Simulation summary

PBEsol ΔSCF on r²SCAN+rVV10 geometries gives a surface Ti atom (bonded to 4 N, and to N of the adsorbate; 0.2 Å below the adsorbate-free surface's top heavy atom; one of 2 alike) beside adsorbed atomic N on clean TiN(100) (coverage 0.86 per nm²) (remark: its lab check passed, but had no case like this; a bond of the surface opens) a Ti 2p3/2 binding energy shift relative to the substrate peak of -0.11 eV.
RPBE ΔSCF on r²SCAN+rVV10 geometries predicts that a surface Ti atom (bonded to 7 Si, and to Cl of the adsorbate; 0.1 Å above the adsorbate-free surface's top heavy atom) beside reacted AlMe2Cl (inserted into a surface bond) on pristine (001) facet of C54-type TiSi$_{2}$ (coverage 0.64 per nm²) (remark: its lab check passed, but had no case like this; the thin slab distorts; the surface is metastable, as it has a lower form; other products may be lower) has a Ti 2p3/2 binding energy shift relative to the substrate peak of 0.63 eV.